{"formula": "LuZr4In", "sg": "Cmmm", "xc": "HSE06", "enthalpy of formation [eV per atom]": -0.2}
{"formula": "Cs2AgBr7", "sg": "I4/mmm", "xc": "LAK", "enthalpy of formation [eV per atom]": -1.1}
{"formula": "MgLaYAl", "sg": "P-43m", "xc": "revTPSS", "remark": "doubtful: it includes the strain energy of another functional's geometry", "enthalpy of formation [eV per atom]": -0.3}
{"formula": "LaMnSb2", "sg": "P4/nmm", "xc": "AM05", "remark": "doubtful: it includes the strain energy of another functional's geometry", "enthalpy of formation [eV per atom]": -0.6}
{"formula": "Hf5C4Se", "sg": "R-3m", "xc": "HSE06", "enthalpy of formation [eV per atom]": -1.1}
{"formula": "C12Cl8N4Se2", "sg": "C2/m", "xc": "r2SCAN+D4", "enthalpy of formation [eV per atom]": 0.3}
{"formula": "Y2CuO4", "sg": "I4/mmm", "xc": "PBEsol", "enthalpy of formation [eV per atom]": -2.8}
{"formula": "MnAu4Zn3", "sg": "I4/mmm", "xc": "WC", "remark": "doubtful: it includes the strain energy of another functional's geometry", "enthalpy of formation [eV per atom]": -0.2}
{"formula": "CrRu2Ir6", "sg": "C2/m", "xc": "HSE06", "enthalpy of formation [eV per atom]": 0.1}
{"formula": "CH3F", "sg": "P21/c", "xc": "rVV10", "enthalpy of formation [eV per atom]": -0.6}
{"formula": "C3H5Sb3O8", "sg": "Cmc21", "xc": "rVV10", "enthalpy of formation [eV per atom]": -0.7}
{"formula": "Zr2CoPtCu2Al2", "sg": "P-4m2", "xc": "MACE-MPA-0 (machine-learned potential)", "enthalpy of formation [eV per atom]": -0.6}
{"formula": "Ba3SiO", "sg": "Imma", "xc": "WC", "remark": "doubtful: it includes the strain energy of another functional's geometry", "enthalpy of formation [eV per atom]": -1.3}
{"formula": "Ga3AlAs4", "sg": "P3m1", "xc": "PBEsol", "enthalpy of formation [eV per atom]": -0.3}
{"formula": "NaC12", "case": "isolated sheet", "xc": "r2SCAN+rVV10", "remark": "doubtful: it includes the strain energy of another functional's geometry", "enthalpy of formation [eV per atom]": 0.0}
{"formula": "Sc6S", "sg": "P-31m", "xc": "PBEsol", "enthalpy of formation [eV per atom]": -0.5}